transition state of the gas-phase ligand exchange Co(acac)2 + SiH2Cl2 → Co(acac)Cl + SiH2ClOC(CH3)(CHC(CH3)(O)), quartet path; acac: acetylacetonate by ωB97X-D3(BJ) -> magnitude of the imaginary frequency 69 cm-1, total Hirshfeld charge on the first reactant's atoms 0.21 e, net spin population on the first reactant's atoms 2.93
cubic yttrium sesquioxide (Ia-3), complex formed by an Al dopant on an Y site and a missing O atom, charge 0, on the Y site with 6 O at 2.25 to 2.33 Å by r2SCAN -> Bader charge of Y (one atom 3.9 Å from the defect's centre) 2.21 e, Bader charge of O (one atom 4.6 Å from the defect's centre) -1.47 e, Bader charge of O (one atom 4.7 Å from the defect's centre) -1.47 e, Bader charge of Y (one atom 5.0 Å from the defect's centre) 2.20 e
Ag (Fm-3m), Mg on Ag's site at the coherent twin boundary on (111), relative to its site in the bulk by RPBE on rescaled r²SCAN geometries (VASP) (remark: not checked against measurements) -> site energy (0.0 Å from the fault's middle, in hexagonal stacking) -0.009 eV, site energy (2.4 Å from the fault's middle, in cubic stacking) -0.002 eV
rutile titanium(IV) oxide, Hg dopant on a Ti site, charge -1, spin 1/2, about Ci symmetry, nucleus: O with 3 Ti at 1.93 to 1.99 Å, 4.59 Å from the atom with the most spin, mean of 4 alike by r²SCAN on HSE06 geometries (remark: this charge is never the stable one) -> quadrupole coupling eQVzz/h of ¹⁷O 1.37 MHz, net spin on the atom (in its Voronoi cell) 0.016 electrons
silicon nitride wet-etch step in which aqueous H3O⁺ breaks the Si-N bond of the model cluster Si(NH2)3-NH2 by acid hydrolysis, 2 further explicit waters, etchant at 1 mol/L, associative path by DLPNO-CCSD(T)/CBS//B3LYP-D4 plus ωB97M-V/SMD solvation (remark: this method missed its lab check; the change with temperature is unreliable; ωB97M-V's Si-N barriers are far below those from measured etch rates) -> log10 of the Eyring rate per bond in s⁻¹ (80 °C, 1 mol/L of etchant) 7.2, log10 of the Eyring rate per bond in s⁻¹ (160 °C, 1 mol/L of etchant) 8.5
hydroxylated (0001) slab of hexagonal La2O3 (OH coverage: 10.0 nm⁻²), surface O atom (bonded to H and 2 La, and to Si of the adsorbate; donating an H bond to Cl; 0.3 Å above the adsorbate-free surface's top heavy atom; one of 2 alike) beside reacted SiH2Cl2 (split into SiH2 (on O) and 2 × Cl (on La)), coverage 0.83 per nm² by r²SCAN on r²SCAN+rVV10 geometries (remark: one of several forms of this termination; the surface is metastable, as it has a lower form; other products may be lower; a little less sure, as it converged slowly) -> Bader charge of O (with the core hole, counting its charge) -0.90 e
hydroxylated wurtzite ZnO(0001) (5.6 bridging OH/nm²), O atom (in C2H7O3Sn; bonded to H and Sn) of the adsorbed product of the step O-Sn(OMe)3* + H2O → O-Sn(OH)(OMe)2* + MeOH (earlier: Sn(OMe)4 monomer binds at O-H and loses OMe as MeOH), coverage 0.92 per nm² by r²SCAN+rVV10 (remark: the slab has an unscreened polarization field; the product may have lower forms) -> bond length O-H 0.96 Å, bond length O-Sn 1.97 Å, height above the adsorbate-free surface's top heavy atom 3.3 Å
4H-carborundum, complex formed by a missing C atom and a H interstitial defect, on the quasi-cubic site of C, net spin 0 μB at charge +1 and 1 μB at charge 0 by r2SCAN (remark: from an extrapolated curve; such barriers missed their lab check, and real ones can be far lower) -> classical capture barrier from the configuration-coordinate curves (electron capture at charge +1) 0.33 eV
aqueous In–P oxidation reaction between H2O2 and the In(OH)2(H2O)–PH2 molecular cluster model of InP, 6 further explicit waters, etchant at 1 mol/L, multistep oxidation by ωB97M-V/SMD//B3LYP-D4 (remark: this method missed its lab check; probably too high, as this functional overestimates saddles with a long O-O bond; includes the metal's uptake of water; the metal may hold too few waters) -> Gibbs energy of the second transition state relative to the separated reactants (P-O forms, In-P breaks and O-O breaks, 25 °C) 101.3 kJ/mol
amorphous In-Zn oxide (In:Zn = 1:2), mean spectrum of 8 random O atoms, defect-free, quenched sample 2, 1 eV broadening, energy scale calibrated to ZnO's measured peak by LAK with a full core hole on r²SCAN geometries (remark: not checked against measurements; a learned potential made the glass) -> peak cross-section of the O K-edge absorption (1st of 2 peaks) 0.93 Mb, peak cross-section of the O K-edge absorption (2nd of 2 peaks) 0.73 Mb
wurtzite gallium mononitride, complex formed by a Mn dopant on a Ga site and a Zn dopant on a Ga site, charge 0, spin 3/2, about Cs symmetry, nucleus: Zn with 4 N at 2.00 to 2.13 Å, part of the defect, 3.2 Å from the atom with the most spin by r²SCAN on HSE06 geometries (remark: the isotropic part lacks core polarization) -> isotropic ⁶⁷Zn hyperfine coupling a 3.73 MHz, axial ⁶⁷Zn hyperfine coupling b (A∥ = a + 2b) -0.05 MHz
α-cristobalite SiO2(101) with 4.9 single silanols per nm², reaction B-O-H* + GaMe3 → B-O-GaMe2* + CH4 (next cycle's ligand exchange; following O-H* + BCl3 → O-BCl2* + HCl and then O-BCl2* + H2O → O-BCl(OH)* + HCl and then O-BCl(OH)* + H2O → O-B(OH)2* + HCl; the grafted B is bonded to one O of the surface), 1.63 nm² cell by r²SCAN+rVV10 -> highest occupied level of the slab (after the step, with any gaseous product gone, relative to vacuum) -6.80 eV, lowest unoccupied level of the slab (after the step, with any gaseous product gone, relative to vacuum) -1.22 eV, change in the cell's outward dipole (after the step, with any gaseous product gone, from the surface before the step) 0.26 e Å
elemental ruthenium (P63/mmc), Sc impurity by PBEsol on r²SCAN geometries (remark: the same calculation in r2SCAN missed its lab check on differences between solutes) -> equilibrium activation energy of diffusion by vacancies, from its most stable site 4.98 eV
beta-gallium sesquioxide (C2/m), complex formed by a Be dopant on a Ga site and a Zr dopant on a Ga site, charge +1, spin 1/2, on the Ga site with 4 O at a mean 1.84 Å and the Ga site with 6 O at a mean 2.00 Å, about C1 symmetry, nucleus: O with 1 Be at 1.60 Å and 2 Ga at 1.83 to 1.94 Å, 2.66 Å from the atom with the most spin by r²SCAN on HSE06 geometries (remark: in a test radical the isotropic part was over 25% off the all-electron value) -> isotropic ¹⁷O hyperfine coupling a -5.95 MHz, axial ¹⁷O hyperfine coupling b (A∥ = a + 2b) -7.65 MHz
Si–P bond cleavage of the SiF3–PH2 cluster (P-doped Si model) by HF2⁻ in water, 3 further explicit waters, etchant at 1 mol/L, associative path by ωB97M-V/SMD//B3LYP-D4 (remark: this method missed its lab check) -> Gibbs energy of the reactant complex relative to the separated reactants (25 °C) 33.3 kJ/mol, Gibbs energy of the first intermediate relative to the separated reactants (adduct, 25 °C) -15.9 kJ/mol, Gibbs energy of the second transition state relative to the separated reactants (Si-F forms and H transfer, 25 °C) 6.0 kJ/mol, Gibbs energy of the second intermediate relative to the separated reactants (adduct, 25 °C) -11.7 kJ/mol, Gibbs energy of the third transition state relative to the separated reactants (2 H transfers, 25 °C) -4.2 kJ/mol, Gibbs energy of the third intermediate relative to the separated reactants (adduct, 25 °C) -98.7 kJ/mol
non-crystalline In–Ga–Zn oxide with [In]:[Ga]:[Zn] = 3:2:1, Ga atom (bonded to 4 O at 1.80 to 1.88 Å), defect-free, quenched sample 8 by r²SCAN with semicore states (remark: such values missed their lab check; a learned potential made the glass; the sign means little, as η is near 1) -> quadrupole coupling C_Q of ⁷¹Ga -17.2 MHz
diamond (carbon), NV center, charge -2, nearly C3v symmetry by HSE06 at r²SCAN's lattice -> mean distance from N to 3 C neighbours (for the defect's N) 1.467 Å
isolated Hf adatom at the B-type step (triangular microfacet) on Pd(111) by PBEsol (remark: the adatom is metastable, as it's lower once it enters or rearranges the surface; the program warned about an electronic state) -> distance to the nearest Pd atom (at the step's foot) 2.48 Å, Bader charge (at the step's foot) 1.50 e, magnitude of its Hirshfeld spin moment (at the step's foot) 0.00 μB
amorphous GeO2 network, one HF molecule, at one cell's bottleneck, in a ring of 11 Ge and 11 O atoms, centred 2.02 Å from the nearest atom of the undisturbed glass, closest contact H to O 1.41 Å, at the transition state by r²SCAN+rVV10 (remark: a learned potential made the glass) -> harmonic wavenumber of the guest with the glass held still (highest mode) 2420 cm-1, harmonic wavenumber of the guest with the glass held still (2nd highest mode) 1180 cm-1, harmonic wavenumber of the guest with the glass held still (3rd highest mode) 860 cm-1, harmonic wavenumber of the guest with the glass held still (4th highest mode) 420 cm-1, harmonic wavenumber of the guest with the glass held still (5th highest mode) 330 cm-1
interstitial H near the HfO2/GaN(0001) interface, 1.2 Å into the GaN from interface 1, the Ga face, (0001), of GaN against HfO2, bonded to 1 N at charge +1, bonded to 1 Ga + 1 Hf at charge -1 by r2SCAN (remark: one site in one model; shallow levels aren't counted; its depth differs with its charge) -> stable charge with the Fermi level at the VBM of GaN 1 e, stable charge with the Fermi level at the CBM of GaN -1 e
amorphous Ga-Zn oxide (Ga:Zn = 1:2), Zn atom (bonded to 4 O; 2.51 Å from the defect) at interstitial H (charge +1; as a hydroxyl; nearest metals Ga at 2.4 Å, Zn at 2.5 Å, Zn at 2.6 Å, Zn at 2.8 Å and Ga at 2.9 Å) by r2SCAN (remark: not checked against measurements; a learned potential made the glass; includes a lasting rearrangement of the glass; without the cell's charged background, about 0.2 eV higher per unit of positive charge; with the core hole its sign may differ) -> initial-state Zn 1s binding-energy shift (relative to its element's mean in the defect-free film) 0.07 eV, initial-state Zn 1s binding-energy shift (relative to the same atom without the defect) 0.01 eV
α-Al2O3 (R-3c), interstitial Ni, neutral, 1e20 defects/cm³, averaged over directions by HSE06 (partly with r²SCAN force constants) + T-matrix and Boltzmann transport (remark: the same calculation in r2SCAN missed its lab check) -> lattice thermal conductivity at 200 K 35.7 W/(m K), lattice thermal conductivity at 400 K 18.9 W/(m K), lattice thermal conductivity at 600 K 13.4 W/(m K)
monoclinic (P21/c) Hf0.5Zr0.5O2 with Ga on 9.38% of the cation sites and P on 9.38% of the cation sites, stress-free, one quasi-random Hf13Zr13Ga3P3O64 cell by r2SCAN -> mean static permittivity (at fixed strain) 18.5, lowest principal static permittivity (at fixed strain) 15.7, middle principal static permittivity (at fixed strain) 17.5, highest principal static permittivity (at fixed strain) 22.2
TaTiN2 (I41/amd), F interstitial defect, most stable site, F taken from F2 gas by PBEsol on rescaled r²SCAN geometries (remark: not checked against measurements; the real crystal is probably full of vacancies, unlike this ideal one) -> solution energy (without zero-point energy) 2.14 eV, solution energy (with zero-point energy from r2SCAN) 2.19 eV
amorphous ternary oxide containing indium and gallium in a mole ratio of 3 to 1, O atom (bonded to 2 In and 2 Ga; 3.99 Å from the defect) at interstitial H (charge +1; as a hydroxyl; nearest metals Ga at 2.2 Å, In at 2.6 Å, In at 3.0 Å, Ga at 3.1 Å and In at 3.2 Å) by r2SCAN (remark: such values missed their lab check; a learned potential made the glass) -> quadrupole coupling C_Q of ¹⁷O 2.68 MHz, field-gradient asymmetry η 0.58
cubic SrTiO3 (Pm-3m) with Cl on 1.23% of the O sites (6.2×10²⁰ cm⁻³), periodic array of neutral dopants, at the undoped r2SCAN lattice, no spin-orbit coupling by TASK on r²SCAN geometries (remark: not checked against measurements; forms that distort the whole host were lower) -> number of free electrons per dopant 1
Cu (Fm-3m), V-N pair (V on Cu's site and interstitial N), 108-site supercell, 1.76 Å apart, sharing 4 host neighbours, N beside 5 Cu by r2SCAN -> shortest N-Cu distance 1.95 Å
amorphous hydrogenated silicon with 10 at.% hydrogen content (simulated as H12Si108), reaction Si-Si + HCl → Si-Cl + H-Si of one molecule with one Si-Si bond, at one 2.43 Å bond picked for a low product, with the attacked Si bonded to 4 Si, and the leaving Si to 4 Si at angles of 62°, 91° and 119° to the bond by r²SCAN+rVV10 (remark: a learned potential made the glass; some cells of the glass have a lower form; the molecule falls apart with no barrier) -> zero-point correction to the reaction energy (from the free gas and the empty glass) 0.07 eV
C-type scandium sesquioxide, Pd_i diffusion, path: the lowest for long-range travel, charge 0 by PBEsol (remark: a rival form or path lies close; not checked against measurements) -> lowest principal value of the saddle's elastic dipole less the ground state's orientation average (positive if it expands the crystal) -3.0 eV, middle principal value of the saddle's elastic dipole less the ground state's orientation average (positive if it expands the crystal) 3.7 eV, highest principal value of the saddle's elastic dipole less the ground state's orientation average (positive if it expands the crystal) 12.8 eV
monoclinic HfO2 (P21/c), Sr on Hf's site next to interstitial H, charge 0, spin 1/2, about C1 symmetry, nucleus: Hf with 7 O at 2.02 to 2.44 Å, 2.03 Å from the atom with the most spin by DD-PBE0 on HSE06 geometries (remark: this charge is never the stable one; the isotropic part lacks core polarization) -> isotropic ¹⁷⁷Hf hyperfine coupling a -23.4 MHz, axial ¹⁷⁷Hf hyperfine coupling b (A∥ = a + 2b) -0.90 MHz
monoclinic (P21/c) Hf0.5Zr0.5O2 with Y on 6.25% of the cation sites and H on 3.12% of the anion sites, stress-free, one quasi-random Hf15Zr15Y2O62H2 cell by HSE06 on r²SCAN+rVV10 geometries (remark: not checked against measurements) -> energy relative to the polar Pca21 phase -59.3 meV per formula unit
Zn-site-doped ZnO (P63mc, [Bi]/([Bi]+[Zn]) = 6.25%, N_Bi = 2.6×10²¹ cm⁻³), periodic array of neutral dopants, at the undoped r2SCAN lattice, no spin-orbit coupling by r2SCAN (remark: not checked against measurements; the mass is rough, as the band is strongly mixed) -> band velocity relative to the undoped band's (corrected for the array's band folding, at the Fermi surface) 0.79